Simulation summary

Q: What does r2SCAN-D4//ωB97X-D3(BJ) give for the gas-phase dissociative electron attachment e⁻ + CH2F2 → CH2F⁻ + F (remark: not checked against measurements)?
A: The thermochemical onset at 0 K is 4.94 eV.